gas-phase electron-impact dissociative ionization CoCl<sub>2</sub>(OH) + e⁻ → Cl⁺ + CoCl(OH) + 2e⁻ by B2GP-PLYP-D3(BJ)//ωB97X-D3(BJ) (remark: not checked against measurements) => thermochemical threshold energy at 0 K 14.70 eV
gas-phase dissociative electron attachment e⁻ + TiCl3(OiPr) → TiCl3 + OiPr⁻ by PBE0-D3(BJ)//ωB97X-D3(BJ) (remark: not checked against measurements) => thermochemical threshold energy at 0 K 2.39 eV
gas-phase dissociative electron attachment e⁻ + BCl3(NMe3) → BCl2(NMe3)⁻ (as loosely held pieces) + Cl by B2GP-PLYP-D3(BJ)//ωB97X-D3(BJ) (remark: not checked against measurements) => thermochemical threshold energy at 0 K 4.92 eV
I⁻ + HfOI⁺ ion-pair channel of gas-phase HfOI<sub>2</sub> under electron impact by CCSD(T)//ωB97X-D3(BJ) (remark: not checked against measurements) => thermochemical threshold energy at 0 K 8.06 eV
reaction Os(OH)<sub>4</sub>(g) + e⁻ → Os(OH)<sub>3</sub>(g) + OH⁻(g) by ωB97M-V//ωB97X-D3(BJ) (remark: not checked against measurements; a ground state's spin is unsure) => thermochemical threshold energy at 0 K 1.38 eV
gas-phase DEA reaction CoOBr<sub>2</sub> + e⁻ → CoOBr + Br⁻ by r²SCAN-D4//ωB97X-D3(BJ) (remark: not checked against measurements; the double hybrid and the other functionals disagree) => thermochemical threshold energy at 0 K -1.34 eV
gas-phase dissociative electron attachment e⁻ + iPrCpH → C5H5 (SMILES [C]1=CC=CC1) + iPr⁻, parent molecule: 1-isopropylcyclopentadiene by B2GP-PLYP-D3(BJ)//ωB97X-D3(BJ) (remark: not checked against measurements) => thermochemical threshold energy at 0 K 4.79 eV
gas-phase dissociative electron attachment e⁻ + WPhF5 → WF5 + Ph⁻ by ωB97M-V//ωB97X-D3(BJ) (remark: not checked against measurements) => thermochemical threshold energy at 0 K 1.26 eV
gas-phase dissociative electron attachment e⁻ + InH2(iPr) → InH(iPr)⁻ + H by CCSD(T)//ωB97X-D3(BJ) (remark: not checked against measurements) => thermochemical threshold energy at 0 K 1.57 eV
gas-phase dissociative electron attachment e⁻ + Ga(allyl)Me2 → GaMe2 + allyl⁻ by r²SCAN-D4//ωB97X-D3(BJ) (remark: not checked against measurements) => thermochemical threshold energy at 0 K 1.96 eV
gas-phase ion-pair formation e⁻ + SeCl(NMe2) → SeCl⁻ + NMe2⁺ + e⁻ by CCSD(T)//ωB97X-D3(BJ) (remark: not checked against measurements; a ground state's spin is unsure; the ion is taken intact, though it has a lower isomer) => thermochemical threshold energy at 0 K 8.90 eV
the gas-phase dissociative ionization e⁻ + IrBr(CO) → Ir(CO)⁺ + Br + 2 e⁻ by r²SCAN-D4//ωB97X-D3(BJ) (remark: not checked against measurements) => thermochemical threshold energy at 0 K 11.73 eV
gas-phase DEA reaction SiH<sub>3</sub>Br + e⁻ → SiH<sub>2</sub>Br + H⁻ by CCSD(T)//ωB97X-D3(BJ) (remark: not checked against measurements) => thermochemical threshold energy at 0 K 3.15 eV
the gas-phase dissociative ionization e⁻ + SiF(NH2)2 → SiF(NH2)⁺ + NH2 + 2 e⁻ by CCSD(T)//ωB97X-D3(BJ) (remark: not checked against measurements) => thermochemical threshold energy at 0 K 11.81 eV
the gas-phase dissociative ionization e⁻ + GeEtCl → GeEt⁺ + Cl + 2 e⁻ by B2GP-PLYP-D3(BJ)//ωB97X-D3(BJ) (remark: not checked against measurements) => thermochemical threshold energy at 0 K 10.96 eV
gas-phase ion-pair dissociation e⁻ + CF<sub>3</sub>CH<sub>2</sub>CF<sub>3</sub> → CF<sub>3</sub>CHCF<sub>3</sub>⁺ (rearranged) + H⁻ + e⁻, parent molecule: 1,1,1,3,3,3-hexafluoropropane by CCSD(T)//ωB97X-D3(BJ) (remark: not checked against measurements) => thermochemical threshold energy at 0 K 13.18 eV